Computed values

Compound & System & Method & Remark & Excess specific resistance relative to the clean boundary [fΩ m²] & Resistance-area product [fΩ m²] & Mean probability of electron backscattering at the interface [%] & G/A (Landauer) [×10¹⁵ S/m²] \\
\hline
bcc W Σ5 (310)[001] symmetrical tilt grain boundary containing H & interstitial solute, 6.3×10¹⁴ atoms/cm² & PBEsol with spin–orbit coupling + Landauer transport & the same calculation in r2SCAN missed its lab check on pure metals' clean boundaries; the functionals differ widely on the added resistance; may not be converged & 0.050 & 1.29 & 51.0 & 0.3947 \\
Mo at the Σ27 (115)[1-10] symmetric tilt grain boundary in fcc Cu & substituting for Cu, 3.01 solute atoms per nm² & PBEsol + Landauer transport & the same calculation in r2SCAN missed its lab check on pure metals' clean boundaries; may depend on the cell's size; may not be converged & 0.4 & 0.522 & 37.1 & 0.7119 \\